| formula | system | method | remark | monolayer formation energy per molecule from the uncoated substrate and the vapor (negative values favorable) [eV] |
|---|---|---|---|---|
| pristine (111) facet of Rh | ordered monolayer of the alkyne C8H6 (R-C≡CH → RCC* + ½ H2, R = phenyl), 3.22 molecules per nm², 1 per cell | optB88-vdW on rev-vdW-DF2 geometries | not checked against measurements | -2.31 |